With MACE-MPA-0 (machine-learned potential), we obtain for ordered Hf0.5Zr0.5PtPd2 (P4/mmm) (ε_biax = -0.8% in the (110) plane) a total energy per atom referenced to zero strain of 2.195 meV/atom and a mean in-plane stress σ_∥ (positive = tensile) of -2.725 GPa.
Calculations on TlSe-type indium(II) telluride (ε_biax = -1.6% in the (100) plane) with r²SCAN yield a total energy per atom referenced to zero strain of 2.688 meV/atom and a mean in-plane stress σ_∥ (positive = tensile) of -0.840 GPa.
Calculations on Mg6Zn3HgS2Te8 (Cm) (+2% biaxial strain in the (100) plane) with PET-MAD-S 1.6+D3(BJ) (machine-learned potential) yield a total energy per atom referenced to zero strain of 5.410 meV/atom and a mean in-plane stress σ_∥ (positive = tensile) of 1.273 GPa.
With r²SCAN, we obtain for ordered Cd0.5Zn0.5S0.5Se0.5 (P63mc) (ε_biax = -2% in the (10-10) plane) a total energy per atom referenced to zero strain of 6.216 meV/atom and a mean in-plane stress σ_∥ (positive = tensile) of -1.952 GPa.
Calculations on BaMgAg2V2O8 (P-3) (+0.8% uniaxial strain along [0001]) with PBEsol yield a total energy per atom referenced to zero strain of 0.152 meV/atom and a tension-positive uniaxial stress of 0.668 GPa.
With SOGGA11, we obtain for Ga7N3As3Sb (Imm2) (+2% uniaxial strain along [100], other dimensions held) a total energy per atom referenced to zero strain of 2.506 meV/atom and a tension-positive uniaxial stress of 2.885 GPa.
With EAM (force field), we obtain for CoCu3Ni (Imm2) (sheared by +1.8% between the [001] and [010] axes) a total energy per atom referenced to zero strain of 1.115 meV/atom and a σ_shear of 1.727 GPa.
With r²SCAN, we obtain for Sn2Te3 (P1) (ε_biax = -0.5% in the (001) plane) a total energy per atom referenced to zero strain of 0.202 meV/atom and a mean in-plane stress σ_∥ (positive = tensile) of -0.157 GPa.